r2SCAN+rVV10 gives rhombohedral Rb3Tl3HgCl8 (R-3m, #166) a distance to the next valence band of 0.00 eV.
DFT-r2SCAN gives tetragonal LiNd5S8 (I-4, #82) a distance to the next valence band of 0.00 eV.
r2SCAN+rVV10 gives trigonal Sc2H2BrCl3 (P3m1, #156) a distance to the next valence band of 0.34 eV.
r2SCAN+rVV10 predicts that OsOF4 (P21/c) has a distance to the next valence band of 0.00 eV.
r2SCAN+rVV10 gives triclinic C13H14N2O6 (P1, #1) a distance to the next valence band of 0.61 eV.
DFT-r2SCAN predicts that YNb3Se6 (P63/mcm) has a distance to the next valence band of 0.08 eV.
DFT-r2SCAN gives monoclinic SrNb2O6 a distance to the next valence band of 0.00 eV.
r2SCAN+rVV10 gives Rb2SrCdBr6 (P21/c) a distance to the next valence band of 0.00 eV.
r2SCAN+rVV10 gives monoclinic NaCaGeBr5 (C2/c, #15) a distance to the next valence band of 0.08 eV.
DFT-r2SCAN gives monoclinic CsCu3TiS4 (P21/m, #11) a distance to the next valence band of 0.00 eV.
r2SCAN+rVV10 predicts that C28H22Cl4O4 (P-1) has a distance to the next valence band of 0.39 eV.
r2SCAN+rVV10 predicts that triclinic Li3VO4·8H2O (P1, #1) has a distance to the next valence band of 0.01 eV.